Simulation summary

barium metaniobate (space group P-3); r²SCAN; position of the strongest Raman peak above 50 cm⁻¹: 715 cm⁻¹; Raman efficiency of the most intense line above 50 cm⁻¹: 374.1 10⁻⁹ per cm and steradian; combined scattering efficiency of all Raman peaks above 50 cm⁻¹ (longitudinal optical phonons omitted): 1321.0 10⁻⁹ per cm and steradian; area fraction of the most intense Raman band among all bands above 50 cm⁻¹ (excluding longitudinal modes): 28 %; maximum zone-center phonon frequency without the nonanalytic correction: 779 cm⁻¹
LuTeCl (space group Pmmn); derived from a calculation of effective masses (r2SCAN on HSE06+D3's structure, without spin-orbit coupling); ⟨mh*⟩ parallel to the layers (r²SCAN): 0.29 m_e
HfAgCsS3 (space group Cmcm); r2SCAN+rVV10; formation energy: -1.36 eV/atom
MnNaSb (space group P4/nmm), start: r²SCAN; spin-polarised G₀W₀@r2SCAN (with PBE+U's spin-orbit coupling added); r2SCAN+G0W0 band gap with SOC: 1.17 eV; splitting between majority- and minority-spin CBMs in r²SCAN-based G0W0 with spin-orbit interaction: 0.00 eV; E(lowest empty d) − E_CBM (G₀W₀/r²SCAN + SOC): 0.00 eV